Calculated properties

[PBE0-D3(BJ)//ωB97X-D3(BJ)] gas-phase reaction of Rh(C2H4)(acac) with CH3OH to give RhH(C2H4)(CH3O)(acac), acac: acetylacetonate (remark: the same calculation in ωB97M-V missed its lab check on activation energies): H(TS) − H(separated reactants) at 298 K on the singlet (S = 0) surface = 4.1 kJ mol⁻¹
[BEEF-vdW on rev-vdW-DF2 geometries] (111) face of bare platinum, ordered monolayer of the alkyne C10H18 (R-C≡CH → RCC* + ½ H2, R = octyl), 4.28 molecules/nm², 2 per cell (remark: this kind of calculation missed its lab check; such changes were mostly too negative): work function change upon coating = -2.35 eV
[optB86b-vdW on r2SCAN geometries] cubic RhAl (space group Pm-3m), Ti diffusing by the vacancy mechanism, on the Al sublattice, in a pair with one Al vacancy (remark: not checked against measurements; activation energies built on it missed their lab check): barrier to long-range 3D migration = 2.69 eV, energy of the highest solute–vacancy exchange transition state above the lowest-energy solute–vacancy pair = 2.69 eV
[HSE06 on r2SCAN geometries] heavily doped Ge (Fd-3m) with Pb substituting for 0.781% of the host atoms (3.4×10²⁰ cm⁻³), periodically doped with neutral impurities, r2SCAN cell parameters from before doping, excluding SOC, CB edge read at the L point (remark: not checked against measurements; the band edge that is followed isn't the host's outermost in this method): theoretical E_g (undoped host) = 0.736 eV
[rev-vdW-DF2] Ir(CH2CHCH2)(CO)3* dissociation to Ir(CH2CCH2)(CO)3* + H* on NH/Ir(211) with 7.7 NH species/nm², periodic surface cell of 1.82 square nanometres (remark: this method missed its lab check on clean surfaces' barriers; the barrier may be far too high, as the path may not begin at the reactant's lowest pose): energy of the activated complex relative to the reactant in the gas phase = -2.49 eV, change in transition-state energy from the clean surface, with both energies relative to the gas = 1.45 eV
[r2SCAN on HSE06 geometries] monoclinic HfO2 (space group P21/c), (Ba_Hf–Cu_i) defect complex, charge 0, spin 1/2, about C1 symmetry, nucleus: O with 1 Cu at 1.93 Å and 3 Hf at 2.11 to 2.22 Å, 1.93 Å from the atom with the most spin (remark: in a test radical the isotropic part was over 25% off the all-electron value): ¹⁷O isotropic hyperfine coupling constant = -43.9 MHz, A_dip(¹⁷O) (A∥ = A_iso + 2A_dip) = -18.8 MHz
[r2SCAN on r2SCAN+rVV10 geometries] clean (110) surface of tantalum, surface Ta atom (bonded to H and 10 Ta, and to C of the adsorbate; 0.1 Å above the adsorbate-free surface's top heavy atom; one of 3 alike) beside the adsorbed product of the step Et* → CH2=CH2* + H* (earlier: Et is adsorbed alone), coverage = 0.81/nm2 (remark: the product may have lower forms): ground-state QTAIM charge of Ta = 0.29 e, Bader charge on core-ionised Ta, counting the hole's positive charge = -0.41 e
[r2SCAN] amorphous indium gallium zinc oxide with an atomic ratio of In:Ga:Zn = 4:1:1, In atom (bonded to 6 O at 2.12 to 2.31 Å), pristine structure from quench run 6 (remark: such values missed their lab check, which had only other elements; a learned potential made the glass): C_Q(¹¹⁵In) = 141 MHz, η (EFG) = 0.51